DFT results

rhombohedral BaTiO3 in #160, yttrium replacing barium
functional: r²SCAN
Q_Bader(Y), q = +1: 2.27 e